Calculations on In2RuY (Cmcm, no. 63) with r2SCAN yield an EFG V_zz (Y) of 8.58 ×10²¹ V/m², an electric field gradient asymmetry η at the yttrium nucleus of 0.94, an EFG V_zz (Ru) of -7.10 ×10²¹ V/m², an electric field gradient asymmetry η at the ruthenium nucleus of 0.54, an absolute value of the nuclear quadrupole coupling constant of ruthenium of 79.0 MHz and a highest zero-field quadrupole resonance frequency of the Ru nuclei of 22.5 MHz. Calculations on AuCsSe2 (Cmcm, no. 63) with r2SCAN+rVV10 yield an electron effective mass m_n* (density of states) of 1.5 m0, a conduction-band effective DOS at 300 K of 4.6e+19 cm⁻³, an energy separation to the next conduction band of 0.00 eV, a hole effective mass m_p* of 1.3 m0, an effective hole mass for density of states calculations of 3.3 m0 and an effective density of states at the valence band edge at 300 K of 1.5e+20 cm⁻³.